r2SCAN+rVV10 gives Hf0.5Zr0.5O2:Ba (3.12 cat%) in the monoclinic P21/c phase with compensating V_O on 1.56% of sites (coherent with the (111) plane of the polar phase at 0% biaxial strain, in its own most stable orientation, one SQS supercell (Zr16Hf15BaO63)) (remark: the monoclinic phase is strongly distorted) a mean Bader charge of Zr of 2.69 e.